{"formula": "tetragonal Sm4CeN5", "sg": "I4/m", "xc": "DFT (r2SCAN)", "remark": "4f levels left out", "calculated energy gap [eV]": 0.00}
{"formula": "monoclinic Ni3Na4Sb2O10", "sg": "C2/m", "xc": "r2SCAN+U", "Weiss temperature θW [K]": 13}
{"formula": "monoclinic Pu2CsBr6", "sg": "C2/m", "xc": "r2SCAN+rVV10", "μ_Pu [Bohr magnetons]": 5.18}
{"formula": "monoclinic NpNa2K2O4", "sg": "C2/m", "xc": "r2SCAN shifted to the HSE06 gap", "calculated onset–gap separation (E_onset − E_gap) [eV]": 0.47, "absorption threshold for vertical transitions at α = 10 μm⁻¹ [eV]": 4.13, "optical absorption coefficient for vertical transitions at a wavelength of 589 nm [per μm]": 0.57, "ideal solar conversion efficiency of a 0.5 micron thick PV cell without phonon-assisted absorption [%]": 13.8}
{"formula": "NZP-type BaZr4P6O24", "xc": "DFT (r2SCAN)", "Bader partial charge averaged over Ba sites [e]": 1.72, "Bader partial charge averaged over Zr sites [e]": 2.82, "Bader partial charge averaged over P sites [e]": 3.91, "Bader partial charge averaged over O sites [e]": -1.52}
{"formula": "orthorhombic YGdO3", "sg": "Pnma", "xc": "DFT (r2SCAN)", "maximum sphere-projected spin moment [Bohr magnetons]": 6.82, "average spin splitting within 1 eV below the valence band maximum [eV]": 0.017, "avg. spin splitting (CBM to CBM + 1 eV) [eV]": 0.009, "energy change from the most favourable altermagnetic order to the most favourable competing order [meV per magnetic atom]": 0.1}
{"formula": "tetragonal Mg4ScY5", "sg": "P4/mmm", "xc": "DFT (r2SCAN)", "volume per atom [Å3/atom]": 28.1}
{"formula": "tetragonal CeLa2Si2", "sg": "P4/mbm", "xc": "DFT (r2SCAN)", "5d-projected electron count per La site in the occupied bands": 2.2, "barycentre of the filled part of the La 5d band referenced to the Fermi energy [eV]": -1.62, "4f-projected electron count per La site in the occupied bands": 0.1, "barycentre of the filled part of the La 4f band referenced to the Fermi energy [eV]": -1.18, "5d-projected electron count per Ce site in the occupied bands": 2.2, "barycentre of the filled part of the Ce 5d band referenced to the Fermi energy [eV]": -1.42}
{"formula": "tetragonal HgSr2Li3Sb4", "sg": "P-4m2", "xc": "r2SCAN+rVV10", "ΔHf [eV per atom]": -0.81}
{"formula": "tetragonal AuPd2Sr5", "sg": "I4/mcm", "xc": "DFT (r2SCAN)", "real part of the relative permittivity at 633 nm": -5.3, "imaginary permittivity ε″ at 633 nm": 12}
{"formula": "Sr2EuCu2RuO8", "sg": "P4/mmm", "xc": "r2SCAN+U", "ΔHf [eV per atom]": -2.09}
{"formula": "monoclinic Cr2GaCsO8", "sg": "C2/m", "xc": "DFT (r2SCAN)", "5p-projected electron count per Cs site in the occupied bands": 5.9, "centroid of the occupied Cs 5p PDOS (E_VBM = 0) [eV]": -5.50, "4s-projected electron count per Ga site in the occupied bands": 0.4, "centroid of the occupied Ga 4s PDOS (E_VBM = 0) [eV]": -6.30, "4p-projected electron count per Ga site in the occupied bands": 0.7, "centroid of the occupied Ga 4p PDOS (E_VBM = 0) [eV]": -4.33}
{"formula": "Mn3VI8", "sg": "R-3m", "xc": "r2SCAN+U+rVV10 shifted to the HSE06 gap", "refractive index at 589 nm (E ⊥ c)": 2.28, "index of refraction along c at a wavelength of 589 nm": 2.20}
{"formula": "Rb2AgU3S8", "sg": "Cm", "xc": "r2SCAN+rVV10", "volume per atom [Å3/atom]": 30.4}
{"formula": "trigonal PuAcLiO6", "sg": "P312", "xc": "r2SCAN shifted to the HSE06 gap", "refractive index at 589 nm (E ⊥ c)": 2.39, "index of refraction along c at a wavelength of 589 nm": 2.52}
{"formula": "hexagonal InNb4C2Sb", "sg": "P-6m2", "xc": "DFT (r2SCAN)", "N(EF) including spin-orbit coupling [per eV per atom]": 0.37}
{"formula": "rhombohedral CoNi2TeO6", "sg": "R3", "xc": "r2SCAN+U", "C15 [GPa]": 1.8}
{"formula": "monoclinic C15H11I2MnN3", "sg": "C2/c", "xc": "r2SCAN+rVV10", "absolute local spin moment on Mn including SOC [Bohr magnetons]": 4.08}
{"formula": "A15 GaNb3", "sg": "Pm-3n", "xc": "DFT (r2SCAN)", "ωp [eV]": 4.58, "rms band velocity at the Fermi level [×10⁵ m/s]": 2.97, "product of resistivity and mean free path [×10⁻¹⁶ Ω m²]": 7.60}
{"formula": "monoclinic V4CaSr3O12", "sg": "P2/m", "xc": "r2SCAN+U", "maximum sphere-projected spin moment [Bohr magnetons]": 0.75}
{"formula": "hexagonal InRhNd", "sg": "P-62m", "xc": "DFT (r2SCAN)", "C11 [GPa]": 132, "C12 [GPa]": 80.0, "C13 [GPa]": 83.8, "C33 [GPa]": 126, "C44 [GPa]": 44.0}
{"formula": "monoclinic Pd3La3Si", "sg": "C2/m", "xc": "DFT (r2SCAN)", "3p-projected electron count per Si site in the occupied bands": 2.9, "barycentre of the filled part of the Si 3p band referenced to the Fermi energy [eV]": -2.79}
{"formula": "tetragonal In2PtBaGe", "sg": "I4mm", "xc": "DFT (r2SCAN)", "bulk modulus B [GPa]": 66}
{"formula": "orthorhombic Sn2Rh", "sg": "Cmce", "xc": "DFT (r2SCAN)", "C11 [GPa]": 183, "C12 [GPa]": 76.6, "C13 [GPa]": 76.1, "C22 [GPa]": 195, "C23 [GPa]": 82.9, "C33 [GPa]": 193}